DFT results

According to DFT (PBEsol), the vanadium tin sulfide VSnS4 (Cmmm, No. 65) has a distance from vanadium to the furthest atom in its first coordination sphere of 2.355 Å.